According to HISS, the Co-Pd-Au-Ni compound CoPdAu2Ni3 [Imm2, #44] (remark: doubtful: the cells may be in different spin or electronic states, so their differences needn't come from the stated change) has a density of states within about 0.4 eV of the Fermi level of 0.250 states/eV per atom and a spin polarisation near the Fermi level of -17.41 %.
At the DFT (r2SCAN) level, the Ni-Au compound NiAu3 [P4/mmm, #123] (remark: doubtful: the average over energy may be far from the value at the Fermi level itself, and can even change the other way) shows a density of states within about 0.4 eV of the Fermi level of 0.869 states/eV per atom.
At the DFT-PBEsol level, the magnesium hafnium nitride MgHf3N [R-3m, #166] shows a density of states within about 0.4 eV of the Fermi level of 0.508 states/eV per atom.
According to HISS, a neutral tin vacancy (6-fold site) in La-Ag-Sn compound La2Ag2Sn3 [P2_1/m, #11] (28-atom host supercell) has a density of states within about 0.4 eV of the Fermi level of 0.282 states/eV per atom.